Computed values

* elemental silicon (space group #227), (111) cleavage with Fe occupying interstitial sites on the fracture plane, Fe areal density 1.95 nm⁻², i.e. 1 per 4 in-plane primitive cells, uncharged cell, interlayer spacing 2.36 Å at the cut: HSE06 on r²SCAN geometries (remark: not checked against measurements; may depend on the slab's thickness; less certain, as the guest may lift the face's reconstruction) relative change in the relaxed work of separation (from the pure crystal's) -12.1 %, relaxed work of separation (both faces together) 2.69 J/m²